Computed values

crystal	space group	case	method	nearest-neighbor C-P distance (charge state +1) [Å]	C displacement from the ideal lattice site, charge state +1 [Å]	nearest-neighbor C-P distance (charge state 0) [Å]	C displacement from the ideal lattice site, charge state 0 [Å]	nearest-neighbor C-P distance (charge state -1) [Å]	C displacement from the ideal lattice site, charge state -1 [Å]
zinc-blende InP	F-43m, no. 216	C substituting for In (C_{In})	DFT-HSE06	2.00	0.03	1.85	0.65	1.82	0.92